Compound & System & Theory & Remark & Result \\
\hline
GaN (wurtzite), Ge content 18.8% of cation sites, compensating cation vacancies 6.25% of cation sites & σ = 0, single SQS configuration, Ga₃₆Ge₉N₄₈ & LDA & not checked against measurements & k_t^2 1.9 % \\
the reaction cyclo[CCH2CH2CH(O)CHCH2CH2CH]* → cyclo[CCH(O)CH2CH2CCHCH2CH2]* + H* on Rh(111) & - & RPBE//rev-vdW-DF2 & not checked against measurements & reaction energy for separately adsorbed reactants and products -0.31 eV \\